Calculated properties

## Sr₂MgAg₄Ga₃ in P4̄m2, neutral Mg-on-Ag antisite (site 1 of 3), 30-atom cell
optB88-vdW results
density of states within about 0.4 eV of the Fermi level: 0.513 states/eV per atom

## BaPdSb₂ in P2₁/m
optB88-vdW results
density of states within about 0.4 eV of the Fermi level: 0.419 states/eV per atom

## 6H-barium ruthenate in P6₃/mmc, N-for-O substitution (site 1 of 2), 1 in 18
r²SCAN+D3(BJ)-ATM results
density of states within about 0.4 eV of the Fermi level: 0.605 states/eV per atom

## TaMoS₄ in R3m, neutral S-site vacancy (site 4 of 4), 24-atom cell
vdW-DF-C09 results
density of states within about 0.4 eV of the Fermi level: 0.464 states/eV per atom